Compound	Case	Functional	Remark	Result
TiN (100), bare	reaction Ru(dmbd)(CO)3 → Ru(CO)3* + dmbd* (Ru(dmbd)(CO)3 = tricarbonyl(2,3-dimethylbutadiene)ruthenium) at a full inhibitor layer of ethanol (bound by EtOH → C2H5O* + ½ H2; 6.7 per nm²), cell footprint 1.78 nm², gas pressure set to 10 Pa	transition-state theory on rev-vdW-DF2//r2SCAN+rVV10	not checked against measurements; from a constrained structure, not a true saddle; with estimated vibrations	log10 of the rate constant of the reaction from the adsorbed state in s⁻¹ (250 °C) -34.1
amorphous Si3N4 with 4.3 NH2 and 4.3 NH per nm²	reaction N-H* + MoO2Cl2 → N-MoO2Cl* + HCl at a full inhibitor layer of pivalic acid (bound by tBuCOOH + NH2* → C5H9O2* + NH3; 3.4 per nm²), 1.16 nm² cell, gas at 10 Pa	transition-state theory on rev-vdW-DF2//r2SCAN+rVV10	not checked against measurements; from a constrained structure, not a true saddle; its edge-sharing tetrahedra may be unusually reactive; one patch of a glass that a learned potential made; the slab has a lower form; with estimated vibrations	log10 of the rate constant of the reaction from the adsorbed state in s⁻¹ (400 °C) -13.9
clean W(110)	reaction Ru(EtCp)2 → Ru(EtCp)* + EtCp* (Ru(EtCp)2 = bis(ethylcyclopentadienyl)ruthenium) at a full inhibitor layer of ethanol (bound by EtOH → C2H5O* + ½ H2; 6.7 per nm²), cell footprint 1.48 nm², gas pressure set to 10 Pa	transition-state theory on rev-vdW-DF2//r2SCAN+rVV10	not checked against measurements; from a constrained structure, not a true saddle; the inhibitors move aside, over an unknown barrier; with estimated vibrations	log10 of the rate constant of the reaction from the adsorbed state in s⁻¹ (250 °C) -58.7
a-Al$_{2}$O$_{3}$ with a surface OH coverage of 7.2 per nm²	reaction Ru(tmm)(CO)3 → Ru(tmm)(CO)2* + CO (Ru(tmm)(CO)3 = tricarbonyl(trimethylenemethane)ruthenium) at a full inhibitor layer of butylphosphonic acid (bound by BuPO3H2 + OH* → PC4H10O3* + H2O; 5.4 per nm²), cell footprint 1.11 nm², gas pressure set to 10 Pa	transition-state theory on ωB97M-V//r2SCAN+rVV10	not checked against measurements; a structure isn't fully relaxed; a surface atom is drawn up, over an unknown barrier; from a constrained structure, not a true saddle; one patch of a glass that a learned potential made; the reference layer relaxed to a lower form; the slab has a lower form; with estimated vibrations	log10 of the rate constant of the reaction from the adsorbed state in s⁻¹ (250 °C) -135.1
amorphous HfO2 with 6.7 OH per nm²	reaction [I]* + HfCp(NMe2)3 → NMe2* + [I]Hf(C5H5)(NMe2)2 (HfCp(NMe2)3 = (cyclopentadienyl)tris(dimethylamido)hafnium) at a full inhibitor layer of iodoethane (bound by EtI → C2H5* + I*; 1.7 per nm²), less one molecule per cell,, 1.19 nm² cell, gas at 10 Pa	transition-state theory on ωB97M-V//r2SCAN+rVV10	not checked against measurements; one patch of a glass that a learned potential made; with estimated vibrations	log10 of the rate constant of the reaction from the adsorbed state in s⁻¹ (250 °C) -5.1
clean Ru(0001)	reaction RuO4 → RuO3* + O* at a full inhibitor layer of methanesulfonic acid (bound by MeSO3H → CH3SO3* + ½ H2; 5.7 per nm²), cell footprint 1.57 nm², gas pressure set to 10 Pa	transition-state theory on optB88-vdW//r2SCAN+rVV10	not checked against measurements; each molecule is taken to wait as the bound ion; from a constrained structure, not a true saddle; includes a rearrangement of the surface; the adsorbed precursor is ionized, so this holds only at about one per cell; the inhibitors move aside, over an unknown barrier; the top may be a constrained point on the way into the layer; with estimated vibrations	log10 of the rate constant of the reaction from the adsorbed state in s⁻¹ (250 °C) -13.2
amorphous WO$_{3}$ with 4.1 × 10¹⁴ OH/cm² (model of W native oxide)	reaction [C2H3O2]* + HfCl4 → Cl* + [C2H3O2]HfCl3 at a full inhibitor layer of acetic acid (bound by AcOH + OH* → C2H3O2* + H2O; 3.4 per nm²), less one molecule per cell,, cell footprint 1.46 nm², gas pressure set to 10 Pa	transition-state theory on rev-vdW-DF2//r2SCAN+rVV10	not checked against measurements; a structure isn't fully relaxed; from a constrained structure, not a true saddle; one patch of a glass that a learned potential made; with estimated vibrations	log10 of the rate constant of the reaction from the adsorbed state in s⁻¹ (250 °C) 0.1
a-Ta$_{2}$O$_{5}$ with a surface OH coverage of 4.7 per nm²	reaction C5H13O2Si* + H2O → C5H14O3Si + H* at a full inhibitor layer of trimethoxy(propyl)silane (bound by Si(nPr)(OMe)3 + H* → SiC5H13O2* + CH4O; 1.6 per nm²), cell footprint 1.27 nm², gas pressure set to 10 Pa	transition-state theory on optB88-vdW//r2SCAN+rVV10	r2SCAN+rVV10 missed its lab check on layers' densities and losses; one patch of a glass that a learned potential made; other bonds change too; the slab has a lower form; with estimated vibrations	log10 of the rate constant of the reaction from the adsorbed state in s⁻¹ (250 °C) -11.5
clean Cu(111)	reaction [C6H13S]* + HfCp(NMe2)3 → NMe2* + [C6H13S]Hf(C5H5)(NMe2)2 (HfCp(NMe2)3 = (cyclopentadienyl)tris(dimethylamido)hafnium) at a full inhibitor layer of hexanethiol (bound by HexSH → C6H13S* + ½ H2; 6.1 per nm²), less one molecule per cell,, cell footprint 1.48 nm², gas pressure set to 10 Pa	transition-state theory on optB88-vdW//r2SCAN+rVV10	not checked against measurements; a lower path may exist; a surface atom is drawn up, over an unknown barrier; an inhibitor lifts off the surface, over an unknown barrier; from a constrained structure, not a true saddle; with estimated vibrations	log10 of the rate constant of the reaction from the adsorbed state in s⁻¹ (250 °C) -40.1
native cobalt oxide, modelled as wurtzite CoO(0001) with 5.7 bridging OH/nm²	reaction HfCl4 → HfCl3* + Cl* at a full inhibitor layer of acetic acid (bound by AcOH + OH* → C2H3O2* + H2O; 5.7 per nm²), cell footprint 1.40 nm², gas pressure set to 10 Pa	transition-state theory on optB88-vdW//r2SCAN+rVV10	not checked against measurements; an unconfirmed saddle; this method nearly closes the oxide's gap; with estimated vibrations	log10 of the rate constant of the reaction from the adsorbed state in s⁻¹ (250 °C) -0.9
bare C54-phase TiSi$_{2}$(001)	reaction Ru(acac)2(CO)2 → Ru(acac)2(CO)* + CO* (with further changes of bonds; Ru(acac)2(CO)2 = bis(acetylacetonato)dicarbonylruthenium), cell footprint 1.57 nm², gas pressure set to 10 Pa	transition-state theory on optB88-vdW//r2SCAN+rVV10	r2SCAN+rVV10 missed its lab check on sticking probabilities; a lower path may exist; a lower, reacted state exists; includes a rearrangement of the surface; the adsorbed molecule has a nearly broken bond; the slab has a lower form; with estimated vibrations	log10 of the rate constant of the reaction from the adsorbed state in s⁻¹ (250 °C) -8.0
clean Mo(110)	reaction Mo(MeCp)(CO)2(NO) → Mo(MeCp)(CO)2(NO)* (between the inhibitors; Mo(MeCp)(CO)2(NO) = dicarbonyl(methylcyclopentadienyl)(nitrosyl)molybdenum) at a full inhibitor layer of (dimethylamino)trimethylsilane (bound by SiMe3(NMe2) → SiC5H14N* + ½ H2; 2.0 per nm²), cell footprint 1.54 nm², gas pressure set to 10 Pa	transition-state theory on rev-vdW-DF2//r2SCAN+rVV10	not checked against measurements; from a constrained structure, not a true saddle; the inhibitors move aside, over an unknown barrier; the top may be a constrained point on the way into the layer; with estimated vibrations	log10 of the rate constant of the reaction from the adsorbed state in s⁻¹ (250 °C) 8.3
a-SiO$_{2}$ with a surface OH coverage of 4.1 per nm²	reaction O-[C3H9Si]* + SiH(NMe2)3 → O-SiH(NMe2)2* + [C3H9Si]NMe2 (SiH(NMe2)3 = tris(dimethylamino)silane) at a full inhibitor layer of (dimethylamino)trimethylsilane (bound by SiMe3(NMe2) + H* → SiC3H9* + C2H7N; 2.8 per nm²), less one molecule per cell,, cell footprint 1.45 nm², gas pressure set to 10 Pa	transition-state theory on HSE06-D3(BJ)//r2SCAN+rVV10	not checked against measurements; one patch of a glass that a learned potential made; the slab has a lower form; with estimated vibrations	log10 of the rate constant of the reaction from the adsorbed state in s⁻¹ (250 °C) -13.8
a-TiO$_{2}$ with a surface OH coverage of 4.1 per nm²	reaction Ru(tmm)(CO)3 → Ru(tmm)(CO)2* + CO (Ru(tmm)(CO)3 = tricarbonyl(trimethylenemethane)ruthenium) at a full inhibitor layer of trimethoxy(propyl)silane (bound by Si(nPr)(OMe)3 + H* → SiC5H13O2* + CH4O; 2.0 per nm²), less one molecule per cell,, cell footprint 1.46 nm², gas pressure set to 10 Pa	transition-state theory on HSE06-D3(BJ)//r2SCAN+rVV10	not checked against measurements; an unconfirmed saddle; one patch of a glass that a learned potential made; with estimated vibrations	log10 of the rate constant of the reaction from the adsorbed state in s⁻¹ (250 °C) -7.1
OH-terminated a-MoO$_{3}$ (4.1 OH/nm²) as a model for molybdenum native oxide	reaction SiMe3(NMe2) → SiMe3* + NMe2* (SiMe3(NMe2) = (dimethylamino)trimethylsilane), cell footprint 1.46 nm², gas pressure set to 10 Pa	transition-state theory on optB88-vdW//r2SCAN+rVV10	r2SCAN+rVV10 missed its lab check on sticking probabilities; a lower, reacted state exists; an electron probably moves on adsorption; one patch of a glass that a learned potential made; the adsorbed molecule is an ion; with estimated vibrations	log10 of the rate constant of the reaction from the adsorbed state in s⁻¹ (250 °C) -1.7
clean Co(0001)	reaction Mo(NMe2)4 → Mo(NMe2)3* + NMe2* (Mo(NMe2)4 = tetrakis(dimethylamido)molybdenum), cell footprint 0.84 nm², gas pressure set to 10 Pa	transition-state theory on optB88-vdW//r2SCAN+rVV10	r2SCAN+rVV10 missed its lab check on sticking probabilities; crowded by its periodic images	log10 of the rate constant of the reaction from the adsorbed state in s⁻¹ (250 °C) 9.4
Cu2O(100) with 5.6 bridging OH per nm² (a model of copper's native oxide)	reaction Ta(NMe2)5 → Ta(NMe2)4* + NMe2* (with further changes of bonds; Ta(NMe2)5 = pentakis(dimethylamido)tantalum), 1.43 nm² cell, gas at 10 Pa	transition-state theory on HSE06-D3(BJ)//r2SCAN+rVV10	r2SCAN+rVV10 missed its lab check on sticking probabilities; the saddle may be that of another motion; with estimated vibrations	log10 of the rate constant of the reaction from the adsorbed state in s⁻¹ (250 °C) 4.7